Calculated properties

- Si$_{0.5}$Ge$_{0.5}$(100)-(2×1) with one Cl per dimer atom, etch step (*Si)GeCl3 + Cl(g) → *Si• + GeCl4(g) (Cl• breaking the last Ge-Si back bond, from the Ge side; once the site has reacted with 2 Cl2), at a site where one Ge atom starts bonded to Cl at 2.17, Cl at 2.17, Cl at 2.17, Si at 2.52 Å, 1.22 nm² cell: HSE06-D3(BJ)//r²SCAN+rVV10 with a ωB97M-V cluster correction (remark: r2SCAN+rVV10 missed its lab check on barriers; includes the strain of a crowded layer; one random arrangement of the alloy; semilocal DFT tends to lower or remove radicals' barriers; without the halogen atom's spin-orbit coupling) transition-state energy relative to the separated reactants 0.35 eV
- GaN(10-10), with one OH on each top Ga and one H on each top N, after replacing 2.0 OH per nm² by Cl, 0.99 nm² cell: r²SCAN+rVV10 (remark: from a provisional projection) baseline mean ICOHP per surviving Ga–N back bond, prior to modification, surface Ga that goes on to bond 1 added Cl -5.52 eV, mean ICOHP of the intact Ga–N back bonds after modification, for surface Ga bonded to 1 added Cl -5.55 eV
- CoFe in Pm-3m, in shear on (112) along [-1-11], other stresses relaxed: PBEsol change in volume when sheared to 1.4% strain 0.0 %, change in volume when sheared to 3.5% strain 0.0 %, change in volume when sheared to 7% strain 0.0 %, change in volume when sheared to 10.5% strain 0.0 %, change in volume when sheared to 14% strain 0.0 %, change in volume when sheared to 17.5% strain -0.1 %
- Al$_3$InP$_4$ in P$\bar{4}$3m, Si$_{P}$, an ordered alloy, in the growth that favours it most, with chemical potentials relative to the elements of 0 eV for Si and -0.76 eV for P: r²SCAN with HSE06 band edges (remark: not checked against measurements) formation energy at the VBM for charge state +3 2.22 eV, formation energy at the VBM for charge state +1 1.79 eV, formation energy at the VBM for charge state 0 2.01 eV, formation energy at the VBM for charge state -1 2.78 eV, midgap formation energy 1.58 eV
- gas-phase insertion reaction of SiHCl with SiH(CH$_3$)$_3$ giving CH$_3$SiH(CH$_3$)SiHClCH$_3$: CCSD(T)//ωB97X-D3(BJ) (remark: the same calculation in ωB97M-V missed its lab check on activation energies) ΔH‡(298 K) relative to separated reactants on the singlet surface 73.5 kJ mol⁻¹
- non-crystalline Ga-Zn oxide of metal composition Ga:Zn = 5:1, Ga atom (with a share of the trapped electrons; neighbours O at 1.84, 1.84 and 1.87 Å; nearest metal Ga at 2.39 Å; 1.76 Å from the defect) at an O vacancy with one H 2.2 Å away (charge -1; as H on metal; the missing O was bonded to 2 Ga and 1 Zn; the metals nearest to the vacant site are Ga at 1.6 Å, Ga at 1.7 Å, Zn at 2.4 Å, Ga at 3.0 Å and Ga at 3.1 Å): HSE06 ΔSCF on r²SCAN geometries (remark: not checked against measurements; a learned potential made the glass; metals trap two of the electrons; without the cell's charged background, about 0.2 eV higher per unit of positive charge) Ga 2p core-level binding energy shift relative to the Ga average in the defect-free film -0.73 eV
- Mg substituting for Ru in amorphous Ru$_{72}$B$_{28}$, mean over sites: PBEsol on r²SCAN geometries (remark: not checked against measurements; a learned potential made the glass; only 1 site gave a value; sites were chosen for an easy hop of the host's atom) ΔE‡ for the hop into a neighboring Ru vacancy 0.24 eV
- Ni3Si in Pm-3m, Zr on Ni's site: optB86b-vdW on r²SCAN geometries (remark: not checked against measurements) heat of solution of zirconium (references: bulk Zr and bulk Ni) 0.82 eV
- HI* → H* + I* on PF$_3$-precovered Ru(0001) (2.9 PF$_3$/nm²), 1.02 nm² cell: RPBE//rev-vdW-DF2 (remark: the saddle is mainly another motion than the bond's breaking) intrinsic activation energy of the surface step, from the adsorbed reactant 0.06 eV, reverse activation energy relative to the separately adsorbed products 2.16 eV
- AlIr in Pm$\bar{3}$m, vacancy-mediated Re diffusion, on Ir's site, paired with a vacancy of Ir: optB86b-vdW on r²SCAN geometries (remark: not checked against measurements; may not be converged with the cell's size) vacancy–solute binding energy, positive for attraction -0.17 eV
- 3C-CSi, Fe$_{Si}$, net spin 4 μB at charge 0 and 5 μB at charge -1: HSE06 (0/−) acceptor level above the valence band 0.97 eV, (0/−) acceptor level below the conduction band 1.26 eV
- initially bare diamond(100), with symmetric dimers (2×1), after adsorbing 15.8 Cl per nm², reaction 1/2 Cl2(g) → Cl(surface), 1.01 nm² cell: r²SCAN+rVV10 (remark: this method missed its lab check on metals; a rebuilt layer, which a real surface needn't reach; r2SCAN+rVV10's magnetism here may be an artefact) integral reaction energy at this coverage, averaged from zero coverage -1.07 eV, incremental reaction energy, averaged from 11.9 per nm² up to this coverage 0.16 eV
- amorphous mixed oxide of indium, gallium and zinc in the atomic proportions 1:1:2, O vacancy (charge +1): LAK on r²SCAN geometries (remark: not checked against measurements; a learned potential made the glass; such forms are almost never the stable ones; some sites may ionize in a larger cell; some sites aren't minima in HSE06) rms width of the whole ESR spectrum from In, Ga and H hyperfine splittings (mean of 37 sites) 167.6 mT, minimum standard deviation of the full EPR spectrum due to In, Ga and H hyperfine coupling among 37 sites 10.5 mT, largest overall EPR linewidth (standard deviation) from In, Ga and H hyperfine interactions across 37 sites 555.1 mT, spread in overall ESR rms width from combined In, Ga and H hfs (1σ over 37 sites) 155.6 mT
- decomposition of surface-bound SiH$_4$ to surface-bound SiH$_3$ and H on Mo(110) with 2.7 coadsorbed N(CH$_3$)$_2$ per nm², 1.12 nm² cell: RPBE//rev-vdW-DF2 (remark: the clean surface's value is doubtful) ΔΔE_TS (covered − clean, each vs. gas phase) 0.03 eV
- a shorted capacitor of tetragonal (P42/nmc) Hf0.5Zr0.5O2 (100) between Pt(110) electrodes, 8 cation planes thick, ordered alloy, clamped to the polar phase's lattice, pseudocubic indices, fourfold axis in the plane along the polar phase's long axis, fcc Pt strained to fit the film, abrupt single-domain model: RPBE on r²SCAN+rVV10 geometries (remark: not checked against measurements; the electrode is strained by up to 5.7%; an electrode reconstructed; an electrode reconstructed in the reference capacitor) E − E$_{polar}$ for the same capacitor stack 16 meV per formula unit, part of the energy relative to the polar capacitor that comes from the two interfaces and the field -0.46 J/m²
- O on N's site with added H near the interface of Si3N4 on the polar faces of Al0.25Ga0.75N, 4.1 Å into the Al0.25Ga0.75N from interface 1, the metal face, (0001), of Al0.25Ga0.75N against Si3N4: HSE06 (remark: one site in one model; the passivant doesn't stay bonded at the defect; not checked against measurements) energy gain on capture of a free H atom (positive if bound) without change of the charge state 0 2.30 eV, energy cost of removing the bound H as a free atom with E$_F$ at the conduction band edge of Al$_{0.25}$Ga$_{0.75}$N 2.15 eV
- Co diffusion along the coincidence interface of Cu(111) with Si-terminated 3C-SiC(111), matched at 13:9 surface cells, rotated by 13.9°, SiC strained by -1.4% and -1.4%: RPBE (remark: the same calculation in r2SCAN missed its lab check; an idealized interface) diffusion barrier of the Co_CuV_Cu pair along [$\bar{1}$01] 0.94 eV, diffusion barrier of the Co_CuV_Cu pair along [1$\bar{2}$1] 0.94 eV, Co interstitial(cy) migration barrier along [$\bar{1}$01] 1.33 eV, Co interstitial(cy) migration barrier along [1$\bar{2}$1] 1.33 eV
- S solute at the Σ5(310)[001] STGB in bcc W, one solute atom per 0.79 nm²: r2SCAN (remark: this method missed its lab check) lowest segregation energy, referenced to a substitutional site in bulk W (negative values favour segregation) -3.02 eV
- clean Si(001)-(2×1) surface, ε$_{xx}$ = ε$_{yy}$ = +3.0%, reaction S (adatom) + Si (top layer) → S (top layer) + Si (adatom) (an adatom's exchange into the top layer), 2.51 nm² cell: rev-vdW-DF2//r²SCAN+rVV10 (remark: not checked against measurements; a bare dimer is flat rather than buckled in some state; a lower path may exist; a structure isn't fully relaxed; on this stretched face a flat dimer may be lower) activation barrier from an intermediate 1.96 eV, activation energy for the back reaction 0.88 eV
- B4 OZn, Pb$_{Zn}$, net spin 1 μB at charge +1 and 0 μB at charge 0: DD-r²SCAN (remark: such values missed their lab check) luminescence band width at 0 K for capture of an electron by the defect with charge +1 0.43 eV, emission linewidth at 0 K for hole capture by the 0 charge state 0.44 eV
- beta-Ga$_2$O$_3$, Si$_{O}$, threefold (two tetrahedral Ga neighbors) O site, neutral, Si relaxed off the site, 1e20 defects/cm³: HSE06 (partly with r²SCAN force constants) + T-matrix and Boltzmann transport (remark: the same calculation in r2SCAN missed its lab check) avg. phonon-defect scattering rate (ΔIFC only, f = 1.5 THz) 3.0 ns⁻¹, avg. phonon-defect scattering rate (ΔIFC only, f = 2 THz) 15 ns⁻¹, avg. phonon-defect scattering rate (ΔIFC only, f = 3 THz) 130 ns⁻¹, avg. phonon-defect scattering rate (ΔIFC only, f = 4 THz) 130 ns⁻¹, avg. phonon-defect scattering rate (ΔIFC only, f = 6 THz) 130 ns⁻¹
- the reaction Pt(CH3)3(Cp)* → Pt(cyclo[CCHCHCHCH])(CH3)3* + H* on Si-terminated PtSi(011) (axes b < a < c) precovered with 17.7 Pt per nm², 1.58 nm² cell: harmonic transition-state theory on rev-vdW-DF2 (remark: this method missed its lab check on clean surfaces' barriers; the surface itself rearranges; may be too fast, as any rise to the separated fragments isn't counted) log₁₀ of the surface reaction probability per collision from the gas phase at 300 °C 0.0
- cubic CaF$_2$, F$_{i}$-F$_{i}$, in its lowest form at each charge: DD-r²SCAN (remark: the spin is unsure; the supercell may bias an open shell's anisotropy; not checked against measurements) lower bound over defect orientations of the formation energy change per unit tensile biaxial strain in the (001) plane, charge +1, Fermi level at VBM -156 meV/%, max. slope of formation energy vs. (001) biaxial tensile strain across orientational variants of the defect, q = +1, E$_F$ = VBM -148 meV/%, dE_f/dε for uniaxial stress ∥ [110] (ε > 0 in tension, q = +1, E$_F$ = E$_{VBM}$, min. over orientations) -58 meV/%, formation energy change per unit tensile strain under [110] uniaxial stress, highest value over orientations, q = +1, E$_F$ at the valence band maximum -24 meV/%
- alpha-cristobalite SiO$_2$ (101) surface carrying 4.9 × 10¹⁴ single silanols/cm², band of the O-H stretch of weakly hydrogen-bonded OH bonded to Si (one mode per cell) at the reacting site before the step O-SiMe3* + MgCp2 → O-Mg(C5H5)* + Si(C5H5)Me3 (earlier: SiMe3(NMe2) binds at O-H and loses NMe2 as HNMe2), 1.6 nm² cell: PBEsol (remark: such values missed their lab check in r2SCAN+rVV10) harmonic wavenumber 3601 cm⁻¹